Calculated properties

With one-shot HSE06 on r2SCAN+rVV10 orbitals and geometries, we obtain for a freestanding (001)-oriented rutile TiO2 (P42/mnm) film 10 cation layers thick (2×2 supercell, 8 HF adsorbed on each surface per 84 Å² cell) (remark: not checked against measurements; sensitive to the arrangement of H; the k-mesh can miss a band edge) an ionisation energy (face with the higher vacuum level) of 8.44 eV and an ionisation energy (face with the lower vacuum level) of 8.42 eV.